When an O-vacancy complex with 2 N in place of 2 neighboring O, near the interface between amorphous Al$_2$O$_3$ and the amorphous InGaZn$_4$O$_7$ beneath it (0.1 Å deep in a-Al$_2$O$_3$, measured from interface 1) is calculated with TASK (remark: one site in one model; a metastable level in HSE06; the glass itself may hold the carrier; the defect moves or rebonds away from this site; includes a wider rearrangement of the stack; the same calculation in HSE06 missed its lab check), the E$_t$ − E$_v$ (+1/0), a-InGaZn$_4$O$_7$ is 0.65 eV.
When In_Hf near the a-HfO$_2$/a-InGaZn$_4$O$_7$ interface (interface 1, depth 2.6 Å into a-HfO$_2$, 7 oxygen neighbors) is calculated with r2SCAN meta-GGA (remark: one site in one model; a metastable level in HSE06; includes a wider rearrangement of the stack; the same calculation in HSE06 missed its lab check), the E$_t$ − E$_v$ (0/-1), a-InGaZn$_4$O$_7$ is 0.52 eV.